Calculated properties

Calculations on BaPd₄SbAs₂ [P4/mmm, no. 123] with DFT-r2SCAN yield an electron occupation of the 5p subshell per antimony atom of 3.3, a mean energy of the filled antimony 5p states measured from the Fermi level of -4.23 eV, an electron occupation of the 4s subshell per arsenic atom of 1.7, a mean energy of the filled arsenic 4s states measured from the Fermi level of -11.23 eV, an electron occupation of the 4p subshell per arsenic atom of 3.8 and a mean energy of the filled arsenic 4p states measured from the Fermi level of -3.44 eV. With DFT-r2SCAN, we obtain for CuMg₆ZnO₈ [P4/mmm, no. 123] a bulk modulus K of 175 GPa. Calculations on C12H11IN2O [P-1] with r2SCAN+rVV10 yield an electron effective mass at 6° from the c axis of 4.2 m0, an effective electron mass at 19° to the [11̄0] direction of 10 m0 and an electron effective mass along a direction 27° from [100] of 25 m0. With r2SCAN+U, we obtain for La3NiAl2O9 [P-3m1] a bare Drude plasma energy of 1.12 eV, a lowest principal unscreened plasma frequency of 0.42 eV, a position of the lowest plasmon resonance of 0.84 eV, an above-plasmon transparency window width of 0.17 eV, a solar absorptance of an opaque sample of 82 % and a light transmittance τ_v of a 10 nm layer of 90 %. With DFT-r2SCAN, we obtain for YSc₅ [P6̄2m, no. 189] a net spin moment of 0.68 μ_B/atom. Calculations on Sr₂BN₂Cl [Pnma, no. 62] with DFT-r2SCAN yield a first-order pressure coefficient of the electronic gap of 67.7 meV/GPa, a calculated volumetric deformation potential of the energy gap of -3.85 eV, a calculated rate of change of the minimum vertical gap with the natural logarithm of volume of -3.94 eV and a bulk modulus of 56.9 GPa. With DFT-r2SCAN, we obtain for Sc₁₁Ni₄In₉ [Cmmm, no. 65] an electron occupation of the 3d subshell per scandium atom of 1.9, a mean energy of the filled scandium 3d states measured from the Fermi level of -1.79 eV, an electron occupation of the 3d subshell per nickel atom of 8.9, a mean energy of the filled nickel 3d states measured from the Fermi level of -2.13 eV, an electron occupation of the 5s subshell per indium atom of 1.2 and a mean energy of the filled indium 5s states measured from the Fermi level of -6.10 eV. Calculations on VPd₁₅In₄ [P4/mmm, no. 123] with DFT-r2SCAN yield a heat of formation of -0.45 eV/atom.